Computed values

r2SCAN meta-GGA predicts that Fe2Co (I4/mmm) has an E_form of -0.17 eV per atom.
r2SCAN meta-GGA predicts that Sr2HfZrS6 (P21/c) has an E_form of -2.09 eV per atom.
r2SCAN meta-GGA gives Sr11As6O2 (P-4m2) an E_form of -1.68 eV per atom.
r2SCAN meta-GGA gives ScPt4Al (Cmcm) an E_form of -1.04 eV per atom.
r2SCAN+rVV10 gives Ca2Ag5Bi5Ge5(OH)Se16F (P21/m) an E_form of -0.64 eV per atom.
r2SCAN meta-GGA predicts that RaBe2As2 (Pnma) has an E_form of -0.61 eV per atom.
r2SCAN meta-GGA predicts that CsPd15BS2 (P1) has an E_form of -0.22 eV per atom.
r2SCAN meta-GGA gives Mg3Al14O24 (P-3m1) an E_form of -3.24 eV per atom.
r2SCAN meta-GGA gives Mg2HfTi2CN4 (C2/m) an E_form of -1.38 eV per atom.
r2SCAN+rVV10 gives Tl2Pb2S3 (R-3m) an E_form of -0.56 eV per atom.
r2SCAN meta-GGA gives Ta6Ir2Pt5Sn7 (P1) an E_form of -0.58 eV per atom.
r2SCAN+rVV10 gives Tl2LaP2S7 (C2/m) an E_form of -0.93 eV per atom.